Formula & Space group & Case & Method & Result & measured \\
\hline
Mn₉Co₈CuAl₁₈ & C2/m, monoclinic & - & r2SCAN & density 5.56 g/cm3; energy relative to competing phases 24 meV atom⁻¹; energy of cohesion 4.15 eV/atom; total density of states (TDOS) at E_F 0.36 per eV per atom & - \\
Pr₃Cu₄Sn₄ & Immm, orthorhombic & - & r2SCAN & density 7.83 g/cm3; energy relative to competing phases -16 meV atom⁻¹; total density of states (TDOS) at E_F 0.21 per eV per atom & - \\
SrIr2 & Fd-3m & - & r2SCAN & density 13.73 g/cm3; energy relative to competing phases 52 meV atom⁻¹; energy of cohesion 5.67 eV/atom; total density of states (TDOS) at E_F 0.63 per eV per atom & - \\
Ru₁₆C & P3̄m1, trigonal & no spin & r2SCAN & density 12.09 g/cm3; energy of cohesion 6.27 eV/atom; total density of states (TDOS) at E_F 0.795 per eV per atom & - \\
BiZnO₃ & R3, rhombohedral & - & r2SCAN & density 8.44 g/cm3; energy relative to competing phases 116 meV atom⁻¹; energy of cohesion 3.65 eV/atom & - \\
LuCuO₃ & Pnma, orthorhombic & - & r²SCAN+U & density 8.76 g/cm3; energy relative to competing phases 72 meV atom⁻¹ & - \\
SrPt₂Bi₂ & P2₁/m, monoclinic & - & r2SCAN & density 11.62 g/cm3; energy of cohesion 4.17 eV/atom; total density of states (TDOS) at E_F 0.41 per eV per atom & - \\
Hg₃Zn₂TeSe₄ & Imm2, orthorhombic & - & r²SCAN+rVV10 & density 7.22 g/cm3; energy relative to competing phases 40 meV atom⁻¹; energy of cohesion 2.32 eV/atom & - \\
PaHfTc2 & Fm-3m & - & r²SCAN+rVV10 & density 13.58 g/cm3; energy relative to competing phases 75 meV atom⁻¹; energy of cohesion 7.09 eV/atom; total density of states (TDOS) at E_F 0.63 per eV per atom & - \\
BiInTe & P-3m1 & - & r2SCAN & density 6.55 g/cm3; energy relative to competing phases 27 meV atom⁻¹; energy of cohesion 2.61 eV/atom; total density of states (TDOS) at E_F 0.01 per eV per atom & - \\
TiNb5C5 & Cm & - & r2SCAN & density 7.18 g/cm3; energy relative to competing phases -23 meV atom⁻¹; energy of cohesion 7.58 eV/atom; total density of states (TDOS) at E_F 0.30 per eV per atom & - \\
ScTi₄N₆ & Cmcm, orthorhombic & - & r2SCAN & density 4.80 g/cm3; energy relative to competing phases 5 meV atom⁻¹; energy of cohesion 6.52 eV/atom; total density of states (TDOS) at E_F 0.15 per eV per atom & - \\
Rb2Sn3O7 & Pnma & - & r²SCAN+rVV10 & density 6.06 g/cm3; energy relative to competing phases -44 meV atom⁻¹; energy of cohesion 4.60 eV/atom & - \\
TbBiCl₆ & C2, monoclinic & - & r²SCAN+rVV10 & density 3.95 g/cm3; energy relative to competing phases 37 meV atom⁻¹ & - \\
LaNiBiO & P4/nmm, tetragonal & - & r2SCAN & density 8.69 g/cm3; energy relative to competing phases 108 meV atom⁻¹; energy of cohesion 5.15 eV/atom; total density of states (TDOS) at E_F 0.51 per eV per atom & - \\
Mn₂Fe₃Al₄ & P3̄m1, trigonal & no spin & r2SCAN & density 6.14 g/cm3; energy of cohesion 3.74 eV/atom; total density of states (TDOS) at E_F 1.334 per eV per atom & - \\
Bi₄Te₅S & Cm, monoclinic & - & r²SCAN+rVV10 & density 7.44 g/cm3; energy relative to competing phases 28 meV atom⁻¹; energy of cohesion 2.85 eV/atom & - \\
Sc₅Te₂ & Cmcm, orthorhombic & - & PBEsol & density 5.13 g/cm3; energy relative to competing phases 28 meV atom⁻¹; total density of states (TDOS) at E_F 1.06 per eV per atom & - \\
lime (CaO) & - & - & r2SCAN & density 3.38 g/cm3; energy relative to competing phases -965 meV atom⁻¹; energy of cohesion 5.68 eV/atom & density 3.32 g/cm³ (theoretical density), cohesive energy 1062.5 kJ/mol (298 K, standard enthalpy of atomisation) \\
CdGeTeO₆ & P312, trigonal & - & r²SCAN+rVV10 & density 6.38 g/cm3; energy relative to competing phases -39 meV atom⁻¹; energy of cohesion 4.28 eV/atom & - \\
PbMg7Ni16O32 & C2 & - & r²SCAN+U & density 5.32 g/cm3; energy relative to competing phases 55 meV atom⁻¹ & - \\
LiSc₂Rh₃ & P4/mmm, tetragonal & - & r2SCAN & density 7.41 g/cm3; energy relative to competing phases 29 meV atom⁻¹; energy of cohesion 5.09 eV/atom; total density of states (TDOS) at E_F 0.45 per eV per atom & - \\
Ba₆Ca₇ & R3̄m, rhombohedral & - & PBEsol & density 2.79 g/cm3; energy relative to competing phases 29 meV atom⁻¹; total density of states (TDOS) at E_F 1.13 per eV per atom & - \\
Ca₄RhZn & C2/c, monoclinic & - & r2SCAN & density 3.12 g/cm3; energy relative to competing phases 24 meV atom⁻¹; energy of cohesion 2.81 eV/atom; total density of states (TDOS) at E_F 0.58 per eV per atom & - \\